DFT results

r2SCAN+rVV10 run on PtC₁₀N₂H₈Cl₂F₂ [P1̄, no. 2] finished: ⟨V_Bader⟩(N) = 11.1 Å^3, ⟨V_Bader⟩(H) = 5.8 Å^3, ⟨V_Bader⟩(Pt) = 23.0 Å^3, ⟨V_Bader⟩(C) = 9.6 Å^3, ⟨V_Bader⟩(Cl) = 30.6 Å^3, ⟨V_Bader⟩(F) = 16.0 Å^3
r2SCAN+rVV10 run on C₁₄H₁₀O₂N₂Cl₂ [P1̄, no. 2] finished: energy above the convex hull = 313 meV per atom, cohesive energy of the solid = 5.12 eV/atom, ρ = 1.62 g cm⁻³
r²SCAN run on Y3RhIr2 [Cmmm] finished: formation energy from the elements = -0.87 eV/atom
r2SCAN+U shifted to the HSE06 gap run on ZrTiMoO₆ [Pc, no. 7] finished: refractive index nearly perpendicular to (100) at a wavelength of 589 nm = 2.29, refractive index along the b axis at 589 nm = 2.35, index of refraction at 589 nm for light polarized 10° from the c-axis = 2.57
r2SCAN shifted to the HSE06 gap run on Li₃Ca₂NpS₆ [C2/m, no. 12] finished: refractive index nearly perpendicular to (100) at a wavelength of 589 nm = 2.49, index of refraction at 589 nm for light polarized 12° from the c-axis = 2.52, refractive index n at 14° from [010] (λ = 589 nm) = 2.56
r²SCAN run on Rh5Pt [Amm2] finished: Pt atomic magnetic moment μ(Pt) = 0.22 μ_B
r2SCAN+rVV10 run on InP [P4₂/mnm, no. 136] finished: electron effective mass m* = 0.10 m_e [experimental value: InP (phase not stated): electron mass = 0.077 m_e (single crystal, 77 K, n-type, band-edge mass extrapolated to zero field, infrared cyclotron resonance)]
r2SCAN+rVV10 shifted to the HSE06 gap run on Na₂LiSb [P6₃/mmc, no. 194] finished: ordinary refractive index at 589 nm = 3.19, index of refraction for c-polarized light (589 nm) = 3.56